HSE06 hybrid DFT run on Ge_Ga-H complex near the a-Al2O3/a-InGa3Zn2O8 interface, 2.1 Å into the amorphous InGa3Zn2O8 from interface 1 (remark: one site in one model; includes a wider rearrangement of the stack; not checked against measurements) finished: passivation reaction energy at the midgap Fermi level of amorphous InGa3Zn2O8, chemical potential set by H2 molecules (negative if exothermic) = -1.77 eV
r2SCAN with HSE06 band edges run on cubic SrTiO3 (Pm-3m), Ru on Ti's site (remark: less sure for a partly filled d or f shell; a charge may not be stable; the host's gap is unsure) finished: ε(0/−) − Ev = 2.41 eV, Ec − ε(0/−) = 0.92 eV, ε(−/2−) − Ev = 2.55 eV, Ec − ε(−/2−) = 0.78 eV
RPBE on rescaled PBEsol geometries run on titanium(III) nitride (TiN) (#225), (223) surface plane, unreconstructed, vicinal to N-ended (111), lowest-energy edge termination in PBEsol at midway chemical potentials, whose least coordinated atom is N with 3 neighbours, with 0.33 fewer N atoms per period than the crystal and its terraces would have (remark: not checked against measurements; a single point with large forces left, so relaxing it would change the energy) finished: surface energy per unit area (chemical potentials midway between the pure elements' limits) = 2.54 J m⁻²
r2SCAN meta-GGA run on a-In-Zn-O (cation ratio In:Zn = 1:5), Zn atom (bonded to 5 O; 3.52 Å from the defect) at an O vacancy (charge +2; the missing O was bonded to 3 In and 2 Zn; nearest metals In at 2.5 Å, In at 2.5 Å, Zn at 2.5 Å, In at 2.6 Å and Zn at 2.7 Å) (remark: not checked against measurements; a learned potential made the glass; without the cell's charged background, about 0.2 eV higher per unit of positive charge; with the core hole its sign may differ) finished: initial-state Zn 1s core-level shift (CLS) from the mean Zn binding energy in the defect-free film = -0.69 eV, initial-state ΔBE(Zn 1s) vs. the same atom without the defect = -0.27 eV